First-principles data

According to DLPNO-CCSD(T)/CBS//B3LYP-D4 plus ωB97M-V/SMD solvation, the aqueous cleavage of the Si-O bond of Si(CH3)(OH)2-OSiH3 (a cluster model of a low-k organosilicate) by HF2⁻ (2 further explicit waters, etchant at 1 mol/L, associative path) (remark: this method missed its lab check; the change with temperature is unreliable) has a log₁₀(k_TST/s⁻¹) per bond (80 °C, [etchant] = 1 M) of 2.6.
At the HISS level, interstitial H near the interface of SiO2 on relaxed Si0.25Ge0.75(001) (1.5 Å into the amorphous SiO2 from interface 2, bonded to 1 O at charge +1, bonded to 1 Si at charge -1, Fermi level at the VBM of Si0.25Ge0.75, against H2 molecules) (remark: one site in one model; the H stays a proton, with its electrons on the stack's own atoms; not checked against measurements) shows an E_form(q = 0) of 1.38 eV.